Simulation summary

## IrLaGe(112̄0) surface in P6₃/mmc, no. 194, 6.4-Å-thick slab
r²SCAN+SOC results
WF: 3.47 eV

## Zr2NiCu in P21/m, (010) surface, 4.1 Å film
PBEsol results
WF: 4.00 eV

## Zn₂Ca₃Si₄(010) surface in C2/m, no. 12, 6.1-Å-thick slab
SOGGA results
remark: doubtful: the cell's symmetry or starting geometry may have kept it from a lower structure
WF: 3.75 eV

## Ba2TmCu3O6 in P4/mmm, (101) surface, 7.3 Å film
PBEsol results
WF: 3.32 eV

## AlGa₄As₅(100) surface in I4̄, no. 82, 4.5-Å-thick slab
PBEsol results
remark: doubtful
WF: 4.67 eV

## AgPt₅Mg₆(001) surface in P2/m, no. 10, 20.5-Å-thick slab
r²SCAN results
WF: 4.26 eV

## CrMoNb₆(100) surface in I4/mmm, no. 139, 4.5-Å-thick slab
HSE06 results
remark: doubtful: the cells may be in different spin or electronic states, so their differences needn't come from the stated change
WF: 4.46 eV

## Au₄Pd₄Cr(100) surface in I4/mmm, no. 139, 8.4-Å-thick slab
r²SCAN results
remark: not the ground state
WF: 4.83 eV

## Nb₅Ta₃(110) surface in P4/mmm, no. 123, 6.9-Å-thick slab
r²SCAN+D3(BJ)-ATM results
WF: 4.69 eV

## Ni2AuCu8, (001) film, about 11 Å thick (on the ordered crystal's own axes), with Ag for the outermost Cu
HSE03 results
WF: 4.13 eV

## La₅P₄S(110) surface in I4/mmm, no. 139, 11.9-Å-thick slab
HSE06 results
WF: 2.93 eV

## GaCu₄Pd₇(101̄0) surface in P3̄m1, no. 164, 3.7-Å-thick slab
rev-vdW-DF2 results
WF: 4.88 eV

## In₂Ag₃Ca₂(100) surface in C2/m, no. 12, 5.1-Å-thick slab
PBEsol results
WF: 3.40 eV

## TiGe, (001) thin film, roughly 9 angstroms thick
r²SCAN results
WF: 3.95 eV

## VW2Si6 in C222, (001) surface, 19.3 Å film
HISS results
WF: 4.37 eV

## Cu₃Pd, (100) thin film, roughly 7 angstroms thick
PBEsol results
WF: 4.80 eV